Computed values

With r2SCAN meta-GGA, we obtain for ZnP<sub>2</sub> in Pna2<sub>1</sub>, No. 33 a C<sub>11</sub> of 136 GPa, a C<sub>12</sub> of 49.1 GPa, a C<sub>13</sub> of 49.0 GPa, a C<sub>22</sub> of 129 GPa, a C<sub>23</sub> of 55.7 GPa and a C<sub>33</sub> of 124 GPa.
With r2SCAN+rVV10, we obtain for rock-salt CsH in Fm-3m an rms atomic displacement of cesium per Cartesian direction at 298 K of 0.197 Å and an rms atomic displacement of hydrogen per Cartesian direction at 298 K of 0.232 Å.